At the DFT (PBEsol) level, Ba4Zn2PNAs2 [Pm] shows a density of 5.229 g/cm3, a mean nearest-neighbour (NN) spacing of 2.482 Å, a cell parameter a of 7.238 Å, a length of lattice vector b of 4.254 Å, a c lattice constant of 9.408 Å and a β (conventional cell) of 106.4 °.
According to hybrid DFT (HSE06), Sr₃As₂P [P6̄2m, no. 189] has a density of 4.099 g/cm3, a mean nearest-neighbour (NN) spacing of 2.784 Å, a cell parameter a of 8.217 Å, a c lattice constant of 6.148 Å and a mean Sr–neighbor distance (6 nearest neighbors) of 3.163 Å.
According to DFT (r2SCAN), Li₃CdTi₄Al₄Ga₄ [Fmm2, no. 42] has a density of 4.737 g/cm3, a mean nearest-neighbour (NN) spacing of 2.744 Å, a cell parameter a of 7.704 Å, a length of lattice vector b of 8.060 Å, a c lattice constant of 16.07 Å and a mean Cd–neighbor distance (12 nearest neighbors) of 2.833 Å.
According to rev-vdW-DF2, InSb₂Te₃Se [Pm, no. 6] has a density of 6.382 g/cm3, a mean nearest-neighbour (NN) spacing of 2.984 Å, a cell parameter a of 7.470 Å, a length of lattice vector b of 4.295 Å, a c lattice constant of 13.53 Å and a β (conventional cell) of 100.6 °.